* α-cristobalite SiO2(101) with 4.9 single silanols per nm², Ni atom (in a molecule with no bond to the surface; bonded to 4 O) of intact adsorbed Ni(acac)2, coverage 0.61 per nm²: r²SCAN+rVV10 d_min(Ni–O) 1.82 angstrom, largest bond length d(Ni–O) 1.84 angstrom, vertical offset Δz from the highest non-H atom of the pre-adsorption surface 1.8 angstrom